Simulation summary

r2SCAN+rVV10 predicts that a single B adatom on Al(111) has an energy in the hcp hollow less that in the fcc hollow of -0.335 eV.
DD-PBE0 on HSE06 geometries predicts that the Sn-N pair (Sn_Hf–N_i) in monoclinic HfO2 (charge 0, spin 1/2, about C1 symmetry, nucleus: N with 1 O at 1.32 Å, 1 Sn at 2.09 Å and 2 Hf at 2.25 to 2.41 Å, part of the defect and with the most spin) (remark: the sign means little, as η is near 1) has a ¹⁴N NQCC of 3.92 MHz.
DFT-r2SCAN gives W_Ga defect near the interface between amorphous HfO2 and the amorphous InGa3Zn2O8 beneath it (0.9 Å into the amorphous InGa3Zn2O8 from interface 2, at a site bonded to 4 O, Fermi level at the VBM of amorphous InGa3Zn2O8, against bcc W and α-Ga) (remark: one site in one model; not checked against measurements) an E_f (q = +1) of 0.08 eV and an E_f (q = 0) of 2.51 eV.
ωB97M-V/SMD//B3LYP-D4 predicts that the Si(OSiH3)3-OSiH3 cluster (model of SiO2) at the intermediate of its aqueous Si-O bond cleavage by water with help from NH3 (3 further explicit waters, etchant at 1 mol/L, associative path; at this point: adduct) has a bond order (Wiberg) of the Si–O linkage to the departing fragment of 0.53, an intrinsic atomic orbital (IAO) charge on the Si center of 1.84 e and an IAO charge on the leaving O of -1.01 e.
BEEF-vdW on rev-vdW-DF2 geometries predicts that an ordered monolayer of the thiol C6HF5S (R-SH → RS* + ½ H2, R = pentafluorophenyl) on bare W(110) (remark: not checked against measurements; a small difference, which magnifies errors; at one density or more, a packing with broken molecules is lower, so the layer may not last) has an energy change per molecule added on taking the packing density from 2.83 to 3.54 per nm² (negative if energy is released) of -2.8 eV and an energy change per molecule added on taking the packing density from 3.54 to 4.04 per nm² (negative if energy is released) of -1.8 eV.
rev-vdW-DF2 predicts that the band of the antisymmetric Al-C stretch of CH3 bonded to Al (one mode per cell) at the reacting site after the step Si-H* + AlMe3 → Si-AlMe2* + CH4 on H-terminated Si(100)-(2×1) (one H per dimer atom) (slab model with a cell area of 1.2 nm²) (remark: not checked against measurements; the product may have lower forms) has an infrared band strength per cell for out-of-plane polarisation of 0.1 km/mol.
PBEsol ΔSCF on r2SCAN+rVV10 geometries gives a C atom (in C4H13N2O3Si; bonded to 3 H and N; one of 4 alike) of the adsorbed product of the step O-SiH(NMe2)2* + O3 → O-Si(NMe2)2(OOOH)* (earlier: SiH(NMe2)3 binds at O-H and loses NMe2 as HNMe2) on hydroxylated α-cristobalite SiO2(101) (single silanols, 4.9 OH/nm²) (coverage = 0.61/nm2) (remark: its lab check passed, but had no case like this; the product may have lower forms) a C 1s binding energy (referenced to the vacuum level of the adsorbate-free surface, calibrated to one measured line) of 291.12 eV.
r2SCAN ΔSCF predicts that the O atom (of those within 4 Å) whose 1s level changes most at an O vacancy holding one H (charge -1; with two electrons trapped on metals) in amorphous In-Ga-Zn oxide (In:Ga:Zn = 2:1:1) (remark: not checked against measurements; a learned potential made the glass; without the cell's charged background, about 0.2 eV higher per unit of positive charge; most sites may ionize in a larger cell; some sites aren't minima in HSE06; some sites include a lasting rearrangement of the glass; most sites are probably less stable than at charge +1) has an average O 1s binding energy shift of 34 sites with respect to the O average in the defect-free film of -0.25 eV, an O 1s binding energy minus its mean over O atoms in the defect-free film, lowest of 34 sites of -1.00 eV, an Eb(O 1s, highest of 34 sites) − Eb(O 1s, defect-free film mean) of 0.60 eV, an O 1s XPS binding energy shift from the oxygen average of the defect-free film, mean of the 6 sites coordinated to 2 In and 1 Ga of -0.05 eV, an O 1s XPS binding energy shift from the oxygen average of the defect-free film, mean of the 3 sites coordinated to 2 In and 1 Zn of -0.81 eV and a mean shift in O 1s core-electron binding energy (ΔCEBE) across the 5 sites whose first coordination shell is 3 In, measured from the O average in the defect-free film of -0.74 eV.